First-principles data

Task: estimate the TASK result for SiO2/GaN(1-100) interface with a nearby nitrogen vacancy (in the GaN, 0.6 Å away from interface 2, site bonded to 3 gallium and 1 silicon atoms) (remark: one site in one model; shallow levels aren't counted; the defect moves or rebonds away from this site; includes a wider rearrangement of the stack).
Answer: stable charge state at the VBM of GaN 3 e and stable charge state at the CBM of GaN -1 e

Task: estimate the HSE06 result for an N vacancy near the interface of Al2O3 on GaN(0001) (0.9 Å into the GaN from interface 2, the N face, (000-1), of GaN against Al2O3, at a site bonded to 1 Al + 3 Ga) (remark: one site in one model; shallow levels aren't counted).
Answer: stable charge state at the VBM of GaN 3 e and stable charge state at the CBM of GaN 1 e

Task: estimate the TASK result for interstitial H near the pseudomorphic Al0.25Ga0.75N/GaN(0001) interface (within GaN at 5.3 Å from interface 1, formed by its Ga face (0001) and Al0.25Ga0.75N, bonding changes from 1 N at charge +1 to 3 Ga at charge -1) (remark: one site in one model; shallow levels aren't counted).
Answer: stable charge state at the VBM of GaN 1 e and stable charge state at the CBM of GaN -1 e